Calculations on CdLa2MnO6 (No. 148) (on the lattice of MgLa2MnO6) with B3LYP yield a net magnetization of 0.30 μ_B/atom.
With PBEsol, we obtain for Ni2Pd5 (No. 12) a net magnetization of 0.48 μ_B/atom.